We ran AM05 on NbMo3 (space group #71) and found that its computed bandgap energy is 0.00 eV.

We ran HSEsol on Ba4Mg4AsP3O2 (space group Amm2) and found that its computed bandgap energy is 0.93 eV.

We ran HSE06 on Sn2Ge3Se2Te3 (space group #44) and found that its computed bandgap energy is 0.18 eV.

We ran r2SCAN+D4 on LaAlP2O6 (space group #166) (under 10 GPa pressure) and found that its computed bandgap energy is 3.52 eV.